| compound | symmetry | system | method | remark | result |
|---|---|---|---|---|---|
| one Na atom on free-standing monolayer h-BN with a single B vacancy, at 4% biaxial tension | - | - | r2SCAN+rVV10 | not checked against measurements; leaving the opening costs more | activation energy for penetration of the sheet from the site where it lands 2.28 eV |
| gas-phase reaction AlEt3 + NH3 → AlEt2(NH2) + C2H6 | - | - | PBE0-D3(BJ) | not checked against measurements; the barrier from the reactants' complex may be much higher | apparent enthalpy barrier of the single step at 298 K, relative to infinitely separated reactants -1.4 kJ mol⁻¹; activation entropy at 298 K and 1 bar for a single step, relative to separated reactants -155 J/(mol K) |
| interstitial H atom in the vicinity of the a-Al2O3/a-In3GaZn2O8 interface | - | 5.8 Å into the amorphous Al2O3 from interface 1, bonded to 1 O at charge +1, bonded to 2 Al at charge -1 | HSE06 | one site in one model | M_tot (spin) for charge state 0 1 μ_B; net atomic charge on the H atom from IAO population analysis, charge state 0 0.06 e; largest Hirshfeld-projected spin on any one atom, an H atom, charge state 0 0.60 μ_B |
| gas-phase reaction cyclo[C(CH2CH3)(SiCl3)CHCHCHCH] → cyclo[C(CHCH3)CHCHCHCH] + SiHCl3 | - | - | CCSD(T)//PBE0-D3(BJ) | the same calculation in ωB97M-V missed its lab check on main-group barriers | activation enthalpy ΔH‡ at 298 K, one step 317.3 kJ mol⁻¹ |
| interstitial H atom in the vicinity of the a-HfO2/a-SiO2 interface | - | 0.7 Å into the amorphous SiO2 from interface 2, bonded to 1 O at charge +1, bonded to 1 Hf at charge -1 | HSE06 | one site in one model; a metastable level; the H stays a proton, with its electrons on the stack's own atoms; its depth differs with its charge; this method missed its lab check | 0/-1 CTL referenced to the VBM of amorphous SiO2 2.80 eV; E_C − E_t (0/-1, a-SiO2) 4.67 eV |
| trigonal O2Si | P3121 | α-quartz structure, in tension along [10-10], other stresses relaxed | PBEsol | - | tensile stress (true) at 1% extension 0.67 GPa; tensile stress (true) at 2.5% extension 1.61 GPa; tensile stress (true) at 5% extension 3.45 GPa; tensile stress (true) at 7.5% extension 6.01 GPa; tensile stress (true) at 8.8% extension 7.67 GPa; tensile stress (true) at 10% extension 9.42 GPa |
| amorphous Al2O3 with 7.2 OH/nm² | - | reaction [C2H5O]* + MoOCl4 → Cl* + [C2H5O]MoOCl3 at a full inhibitor layer of ethanol (bound by EtOH + OH* → C2H5O* + H2O; 5.4 per nm²), less one molecule per cell,, 1.11 nm² cell, gas at 10 Pa | transition-state theory on r2SCAN+rVV10 | not checked against measurements; an unconfirmed saddle; in the adsorbed product the ligand only bridges to the surface; one patch of a glass that a learned potential made; the slab has a lower form; with estimated vibrations | log10 of the backward rate constant (s⁻¹) at 400 °C 10.9 |
| cubic RuSi | Pm-3m | ruthenium self-interstitial | r2SCAN + transition-state theory with r2SCAN vibrations | this method missed its lab check on diffusion in compounds; a lower path may exist | log10 of the defect diffusion coefficient in cm²/s at 300 °C -8.1 |